Calculated properties

CdHg2ZnTe4 (#115) (biaxially strained by +2% in the (110) plane) was studied in HSE06 (remark: without LO-TO splitting), where its highest-frequency Γ mode without LO–TO splitting equals 172 cm^-1.
LaRhPt (#74) was studied in r2SCAN-L, where its near-Fermi-level density of states (DOS, window half-width ≈ 0.2 eV) equals 0.665 states/eV per atom.
Within HSE06, Ag2TlGaO4 (#164) is found to have a volume of 14.0 Å³ per atom.
PtAu5 (Cmmm) (-3.6% biaxial strain in the (100) plane, other dimensions held) was studied in EAM (force field) (remark: without LO-TO splitting), where its highest-frequency Γ mode without LO–TO splitting equals 160 cm^-1.